Ru (hcp) bicrystal with a (224̄7) symmetric tilt boundary, rotation axis [11̄00]
functional: RPBE
remark: the same calculation in r2SCAN missed its lab check
excess energy of the grain boundary per unit area: 1.931 J m⁻²

Σ11 [11̄0] (771̄)_1/(5̄5̄7)_2 asymmetric tilt boundary in an fcc Ir bicrystal
functional: PBEsol
remark: the same calculation in r2SCAN missed its lab check
excess energy of the grain boundary per unit area: 1.646 J m⁻²